Calculated properties

| Formula | Space group | System | Functional | Result |
|---|---|---|---|---|
| NiCo2Sn2 | Pmma | - | r²SCAN | density of states within about 0.2 eV of the Fermi level 0.598 states/eV per atom; spin polarisation near the Fermi level -19.19 %; largest spin moment on one atom 0.879 μB |
| K$_{2}$TaI$_{6}$ | Fm$\bar{3}$m, #225 | - | GGA-PBEsol | density of states within about 0.2 eV of the Fermi level 0.807 states/eV per atom |
| Nb$_{2}$TaAl | P4/mmm, #123 | - | PBEsol+SOC | density of states within about 0.2 eV of the Fermi level 0.669 states/eV per atom |
| Hf5Bi4 | I4/m | -0.8% biaxial strain in the (001) plane | GGA-PBEsol | density of states within about 0.2 eV of the Fermi level 1.036 states/eV per atom; energy relative to the unstrained cell 1.078 meV/atom; mean in-plane stress, positive in tension -0.740 GPa |
| WMo3TiC5 | Amm2 | - | GGA-PBEsol | density of states within about 0.2 eV of the Fermi level 0.478 states/eV per atom |
| Sc$_{3}$Ru$_{2}$Ga | P4/mmm, #123 | - | TM | density of states within about 0.2 eV of the Fermi level 0.502 states/eV per atom |
| Ta$_{5}$Nb$_{4}$ | I4/mmm, #139 | +3% axial strain along [001] at fixed cross-section | GGA-PBEsol | density of states within about 0.2 eV of the Fermi level 1.420 states/eV per atom; energy relative to the unstrained cell 11.83 meV/atom; uniaxial stress, positive in tension 7.552 GPa |
| CaHgZnSi$_{2}$ | I$\bar{4}$m2, #119 | - | mBEEF | density of states within about 0.2 eV of the Fermi level 0.159 states/eV per atom |
| TiAlCo2 | P4/mmm | - | GGA-PBEsol | density of states within about 0.2 eV of the Fermi level 0.673 states/eV per atom; mean Fermi velocity 2.739 10⁵ m/s; spin polarisation near the Fermi level 15.99 %; shear modulus (Hill average) 93.45 GPa; Young's modulus (Hill average) 241.4 GPa; elastic constant C11 333.5 GPa |
| Ir$_{3}$AgCu$_{2}$ | P3m1, #156 | - | DFT-LDA | density of states within about 0.2 eV of the Fermi level 0.838 states/eV per atom |
| HfGe2 | Cmcm | - | GGA-PBEsol | density of states within about 0.2 eV of the Fermi level 0.265 states/eV per atom |
| Li$_{3}$CoC$_{4}$ | Immm, #71 | - | r²SCAN | density of states within about 0.2 eV of the Fermi level 0.105 states/eV per atom; spin polarisation near the Fermi level -13.82 %; shear modulus (Hill average) 51.03 GPa; Young's modulus (Hill average) 124.0 GPa; largest spin moment on one atom 0.421 μB; Poisson's ratio (Hill average) 0.214 |
| Hf$_{3}$NbN | Pm$\bar{3}$m, #221 | - | GGA-PBEsol | density of states within about 0.2 eV of the Fermi level 0.542 states/eV per atom; shear modulus (Hill average) 96.19 GPa; Young's modulus (Hill average) 244.2 GPa; elastic constant C11 281.7 GPa; elastic constant C12 123.9 GPa; elastic constant C44 109.8 GPa |
| Nb2RuCo3Si4 | P-4m2 | at 15 GPa | LDA (VWN) | density of states within about 0.2 eV of the Fermi level 0.435 states/eV per atom |
| Sr$_{2}$CuO$_{2}$Cl$_{2}$ | I4/mmm, #139 | uniaxially strained by +3% along [110] | r²SCAN | density of states within about 0.2 eV of the Fermi level 0.129 states/eV per atom; energy relative to the unstrained cell 7.046 meV/atom; uniaxial stress, positive in tension 4.328 GPa |
| Ag$_{8}$Cd | I4/mmm, #139 | - | DFT-LDA | density of states within about 0.2 eV of the Fermi level 0.280 states/eV per atom |
| HfVAl$_{2}$N$_{2}$ | Amm2, #38 | - | r²SCAN | density of states within about 0.2 eV of the Fermi level 0.564 states/eV per atom |
| RuCu$_{3}$Al$_{6}$ | P3m1, #156 | +3.6% shear deformation between [1$\bar{1}$00] and [0001] | optB88-vdW | density of states within about 0.2 eV of the Fermi level 0.204 states/eV per atom |
| Ga$_{3}$AsTe$_{3}$ | R3m, #160 | under 6 GPa pressure | optB88-vdW | density of states within about 0.2 eV of the Fermi level 0.427 states/eV per atom |
| ZrHfSnTe6 | P3m1 | - | DFT-LDA | density of states within about 0.2 eV of the Fermi level 0.361 states/eV per atom |
| vacancy-ordered double perovskite K$_{2}$OsBr$_{6}$ | - | uniaxially strained by -2% along [111] | r²SCAN | density of states within about 0.2 eV of the Fermi level 0.572 states/eV per atom; spin polarisation near the Fermi level -100 %; largest spin moment on one atom 1.516 μB; energy relative to the unstrained cell 1.042 meV/atom; uniaxial stress, positive in tension -0.537 GPa |
| V$_{5}$Pd | P4/mmm, #123 | +1.6% (001) biaxial strain | r²SCAN | density of states within about 0.2 eV of the Fermi level 1.037 states/eV per atom; energy relative to the unstrained cell 6.141 meV/atom; mean in-plane stress, positive in tension 4.641 GPa |
| CaCu$_{2}$Ga | R$\bar{3}$m, #166 | - | r²SCAN | density of states within about 0.2 eV of the Fermi level 0.391 states/eV per atom; mean Fermi velocity 7.649 10⁵ m/s; shear modulus (Hill average) 33.22 GPa; Young's modulus (Hill average) 84.85 GPa; elastic constant C11 168.8 GPa; elastic constant C12 56.93 GPa |
| Ti2Cu3Ag3 | Pmm2 | +2.4% biaxial strain in the (001) plane, other dimensions held | GGA-PBEsol | density of states within about 0.2 eV of the Fermi level 0.726 states/eV per atom; energy relative to the unstrained cell 13.73 meV/atom; mean in-plane stress, positive in tension 6.753 GPa |